First-principles data

Q: What does SevenNet-l3i5 (machine-learned potential) give for CaLa₂HfO₆ (R3)?
A: The lowest optical phonon frequency at Γ (imaginary shown as negative) is 103.5 1/cm.